Calculated properties

Within r²SCAN, Si: the Si(001) surface with 1 Cl, 2 F and 1 H added, structure c1ff77 is found to have an energy from the start of -1.94 eV.
HfO2: monoclinic HfO2 with 1 F and 2 H added, and 1 O removed, in charge state +1, structure f687ed was studied in PBEsol, where its energy from the start equals -1.09 eV.